[harmonic transition-state theory on RPBE//rev-vdW-DF2] elementary reaction SiI₄* → SiI₃* + I* on Si-terminated MoSi₂(112) (tetragonal phase) at a preadsorbed Si coverage of 7.3 nm⁻², periodic surface cell of 1.24 square nanometres (remark: the search may have missed a lower arrangement of the layer; the reactant is unbound in this method, so this means little): log10(k1/s⁻¹), forward step, T = 200 °C = 6.8, log10(k1/s⁻¹), forward step, T = 300 °C = 7.8, log10(k1/s⁻¹), forward step, T = 400 °C = 8.6
[harmonic transition-state theory on RPBE//rev-vdW-DF2] the reaction CH3CH* → CH3* + CH* on Si-terminated C49-TiSi2(021) (axes a < c < b): log10(k1/s⁻¹), forward step, T = 200 °C = -4.9, log10(k1/s⁻¹), forward step, T = 300 °C = -1.7, log10(k1/s⁻¹), forward step, T = 400 °C = 0.6, base-10 logarithm of the per-site reverse rate constant in s⁻¹ at 300 °C and unit coverages = -8.6
[harmonic transition-state theory on rev-vdW-DF2] SiH₄* dissociation into SiH₃* + H* on the Rh(111) surface at an acac coverage of 1.9 nm⁻², 1.57 nm² cell, acac: acetylacetonate (remark: this method missed its lab check on clean surfaces' barriers; an adsorbed state may be short-lived; it may split as it lands; the saddle is mainly another motion than the bond's breaking): log10(k1/s⁻¹), forward step, T = 200 °C = 11.8, log10(k1/s⁻¹), forward step, T = 300 °C = 11.8, log10(k1/s⁻¹), forward step, T = 400 °C = 11.9
[harmonic transition-state theory on rev-vdW-DF2] reaction Ru(EtCp)* + H* → Ru* + EtCpH* on Ru(10-15), EtCpH: 1-ethylcyclopentadiene (remark: this method missed its lab check on barriers; the saddle is only one stage's, and another may be higher; DFT didn't follow the whole path): log10 of the site-normalized forward rate constant in s⁻¹ at unit coverages, 200 °C = -4.9, log10 of the site-normalized forward rate constant in s⁻¹ at unit coverages, 300 °C = -1.6, log10 of the site-normalized forward rate constant in s⁻¹ at unit coverages, 400 °C = 0.7, base-10 logarithm of the per-site reverse rate constant in s⁻¹ at 300 °C and unit coverages = 6.3
[harmonic transition-state theory on r2SCAN+rVV10//rev-vdW-DF2] surface reaction C₂H₂(ads) + O(ads) → CHC(ads) + OH(ads) on Mo(110) (remark: the same calculation in rev-vdW-DF2 missed its lab check on barriers): log10 of the site-normalized forward rate constant in s⁻¹ at unit coverages, 200 °C = -5.0, log10 of the site-normalized forward rate constant in s⁻¹ at unit coverages, 300 °C = -1.8, log10 of the site-normalized forward rate constant in s⁻¹ at unit coverages, 400 °C = 0.4, base-10 logarithm of the per-site reverse rate constant in s⁻¹ at 300 °C and unit coverages = 7.6
[harmonic transition-state theory on r2SCAN+rVV10//rev-vdW-DF2] reaction Ir(EtCp)(cod)* → Ir(cyclo[C(CHCH3)CHCHCHCH])(cod)* + H* on Ir(111) precovered with 5.6 NH per nm², 1.61 nm² cell, cod: 1,5-cyclooctadiene (remark: the same calculation in rev-vdW-DF2 missed its lab check on clean surfaces' barriers; the layer has a lower arrangement that the search missed; the layer rearranges into a lower form than its reference; the search may have missed a lower arrangement of the layer; may be too fast, as any rise to the separated fragments isn't counted): log10(k1/s⁻¹), forward step, T = 200 °C = -0.3, log10(k1/s⁻¹), forward step, T = 300 °C = 2.1, log10(k1/s⁻¹), forward step, T = 400 °C = 3.8, log10 γ (reaction probability per gas-phase collision with the surface, no blocking by the layer, 300 °C) = -4.4
[harmonic transition-state theory on RPBE//rev-vdW-DF2] the reaction Mo((CH3)3CN)2(N(CH3)2)2(NH2)* → Mo((CH3)3CN)2(N(CH3)2)(NH2)* + N(CH3)2* on Mo/N-terminated β-Mo2N(001): log10(k1/s⁻¹), forward step, T = 200 °C = 12.1, log10(k1/s⁻¹), forward step, T = 300 °C = 12.3, log10(k1/s⁻¹), forward step, T = 400 °C = 12.4, base-10 logarithm of the per-site reverse rate constant in s⁻¹ at 300 °C and unit coverages = -6.9
[harmonic transition-state theory on optB88-vdW//rev-vdW-DF2] CH₃CCH₂* → CH₂CCH₂* + H* on Al/Rh-terminated RhAl(110) (remark: the same calculation in rev-vdW-DF2 missed its lab check on barriers): log10(k1/s⁻¹), forward step, T = 200 °C = 9.1, log10(k1/s⁻¹), forward step, T = 300 °C = 9.8, log10(k1/s⁻¹), forward step, T = 400 °C = 10.2, base-10 logarithm of the per-site reverse rate constant in s⁻¹ at 300 °C and unit coverages = 7.9
[harmonic transition-state theory on RPBE//rev-vdW-DF2] the reaction Cu(hfac)(vtms)* → Cu(vtms)* + hfac* on Al-terminated θ-CuAl2(001) precovered with 5.5 CH3 per nm², 1.83 nm² cell, hfac: hexafluoroacetylacetonate, vtms: vinyltrimethylsilane, SiC5H12 (remark: the surface itself rearranges; the layer rearranges into a higher form than its reference, and a lower one may exist; it may split as it lands; may be too fast, as any rise to the separated fragments isn't counted; the reactant is unbound in this method, so this means little): log10(k1/s⁻¹), forward step, T = 200 °C = 12.9, log10(k1/s⁻¹), forward step, T = 300 °C = 12.9, log10(k1/s⁻¹), forward step, T = 400 °C = 12.9
[harmonic transition-state theory on r2SCAN+rVV10//rev-vdW-DF2] reaction Si₂H₆* + I* → SiH₃SiH₂* + HI* on Si-terminated TaSi₂(10-12) (remark: the same calculation in rev-vdW-DF2 missed its lab check on barriers; an adsorbate has partly split; the surface itself rearranges): log10 of the site-normalized forward rate constant in s⁻¹ at unit coverages, 200 °C = -1.7, log10 of the site-normalized forward rate constant in s⁻¹ at unit coverages, 300 °C = 1.0, log10 of the site-normalized forward rate constant in s⁻¹ at unit coverages, 400 °C = 2.9
[harmonic transition-state theory on optB88-vdW//rev-vdW-DF2] C₂H₆* → C₂H₅* + H* on Al/Co-terminated CoAl(110) (remark: the same calculation in rev-vdW-DF2 missed its lab check on barriers): log10(k1/s⁻¹), forward step, T = 200 °C = 5.4, log10(k1/s⁻¹), forward step, T = 300 °C = 6.5, log10(k1/s⁻¹), forward step, T = 400 °C = 7.2, base-10 logarithm of the per-site reverse rate constant in s⁻¹ at 300 °C and unit coverages = 6.0, log10 γ at 300 °C, γ = reaction probability per gas-surface collision = -5.2
[harmonic transition-state theory on rev-vdW-DF2] reaction NH₂* + O* → NH* + OH* on Si-terminated Mo₃Si(110) (remark: this method missed its lab check on barriers; a lower minimum lies just before the saddle): log10 of the site-normalized forward rate constant in s⁻¹ at unit coverages, 200 °C = 6.4, log10 of the site-normalized forward rate constant in s⁻¹ at unit coverages, 300 °C = 7.6, log10 of the site-normalized forward rate constant in s⁻¹ at unit coverages, 400 °C = 8.4